DFT results

r2SCAN gives an O atom (bonded to 1 In, 1 Ga and 1 Zn; 3.04 Å from the defect) at an O vacancy (charge 0; the missing O was bonded to 2 In and 1 Ga; nearest metals In at 1.7 Å, In at 1.8 Å, Ga at 2.4 Å, Ga at 3.5 Å and In at 3.7 Å) in amorphous InGaZnO4 (cooled at 270 K/ps) (remark: such values missed their lab check; a learned potential made the glass; includes a lasting rearrangement of the glass) a ¹⁷O NMR quadrupolar coupling parameter C_Q of 4.44 MHz and a η (EFG) of 0.46.